Simulation summary

Compound, Space group, Theory, Clamped-ion permittivity ε∞ computed with the r2SCAN functional
T2-Al2MgC2, -, r2SCAN, 7.24
La2Al4O9, Pbam, r2SCAN, 3.54
half-Heusler SnPtTi, -, r2SCAN, 18.11
ZnCaTeSe, R3m, r2SCAN, 5.48